Within GGA-PBEsol, In4PSb3 (11-20) in No. 160 (11.2 Å film) is found to have an ionization potential of 4.67 eV.

CdZnSiGeAs4 in I-4 was studied in LDA, where its electron effective mass equals 0.03 m_e.

Ir substituting for V in B2 VRu in Pm-3m (1 in 16) was studied in r2SCAN+SOC, where its density of states within about 0.4 eV of the Fermi level equals 1.141 states/eV per atom.

S_Te (3-fold site) in hexagonal Sb2Te (1 in 12) was studied in r2SCAN+D3(BJ) (remark: doubtful), where its density of states within about 0.4 eV of the Fermi level equals 0.155 states/eV per atom.

Within GGA-PBEsol, V_In (q = 0) (next to 3 N) in In3Al3N2As4 in No. 156 (36-atom cell) is found to have a density of states within about 0.4 eV of the Fermi level of 0.316 states/eV per atom.

Within GGA-PBEsol, the (111) surface of Fe3Sn in Pm-3m (8.6 Å film) is found to have a surface energy of 1.38 J/m2.

BaSrFe4Se8 in No. 83 was studied in r²SCAN (remark: not the ground state), where its theoretical band gap equals 0.00 eV.

RbKSc2As2O (1 0 0) in No. 107 (10.8 Å film) was studied in HSE12s, where its work function equals 2.92 eV.

Within r2SCAN+D3(BJ), Ga4Al2In2TeSe3S4 in No. 8 is found to have a hole mass (harmonic mean over directions) of 0.328 m_e.

A neutral O vacancy (4-fold site) in AcScO3 in Imma (30-atom cell, from the pure elements) was studied in r²SCAN, where its formation energy equals 6.87 eV.

Within r²SCAN, Hf6ZrN7 in No. 12 is found to have a lattice constant a of 5.553 Å, a lattice constant b of 3.206 Å and a lattice constant c of 18.43 Å.

A neutral Ti-on-Ru antisite in TiRuRhZn in P4mm (32-atom cell) was studied in r2SCAN+D3(BJ), where its density of states within about 0.4 eV of the Fermi level equals 0.415 states/eV per atom.

V_Rh (q = 0) in Rh3Bi2S2 in No. 166 (28-atom cell, from the pure elements) was studied in PET-OMat-S (machine-learned potential), where its formation energy equals 0.38 eV.

Mn substituting for Fe in V2MoFe in Fm-3m (1 in 8) was studied in HSE, where its density of states within about 0.4 eV of the Fermi level equals 0.246 states/eV per atom.

fergusonite lanthanum niobate (1 1 0) in No. 15 (14.6 Å film) was studied in HSE, where its ionization potential equals 6.19 eV.

Ta2Pt in I4/mmm was studied in r²SCAN, where its density of states within about 0.2 eV of the Fermi level equals 0.931 states/eV per atom and its mean Fermi velocity equals 4.035 10⁵ m/s.

Ru_Ta in β-lithium orthotantalate (1 in 4) was studied in LDA, where its net spin moment of the cell equals 3 μB and its largest spin moment on one atom equals 1.773 μB.

Within LDA, V7Si (1 0 0) in No. 139 (4.2 Å film) is found to have a theoretical band gap of 0.00 eV.

The (110) surface of RuPtNi3Al5 in P4mm (8.4 Å film) was studied in HSE, where its theoretical band gap equals 0.00 eV.

SrAc2S2H4 in No. 139 was studied in GGA-PBEsol, where its hole mass (harmonic mean over directions) equals 0.409 m_e, its shear modulus (Hill average) equals 40.14 GPa, its Young's modulus (Hill average) equals 98.95 GPa, its elastic constant C11 equals 133.3 GPa and its elastic constant C12 equals 46.93 GPa.

In6N2AsPSb2 in No. 8 was studied in GGA-PBEsol, where its formation energy equals 0.16 eV/atom.

A slab cut parallel to the (10-10) plane of SrPtZn (about 12 Å thick (on the ordered crystal's own axes), with Ca for the outermost Sr) was studied in HSE, where its work function equals 2.72 eV.

A vanadium dopant on a Ge site in GeAs2Te4 in No. 166 (1 in 4) was studied in r2SCAN+rVV10, where its lattice constant a equals 4.082 Å, its lattice constant c equals 40.13 Å, its mean distance from the doped site to its 6 nearest neighbours equals 2.822 Å and its change in volume per atom equals -0.640 %.

Within r²SCAN, Ge substituting for Al in LiAlSe2 in I-42d (10% Ge) is found to have a net spin moment of the cell of 0.999 μB and a largest spin moment on one atom of 0.170 μB.